Crystal, Space group, Functional, Refractive index at 589 nm (along a), Refractive index at 589 nm (along b), Refractive index at 589 nm (along c)
orthorhombic Fr2TeS2, Cmc21, r2SCAN+rVV10 shifted to the HSE06 gap, 2.70, 2.12, 2.61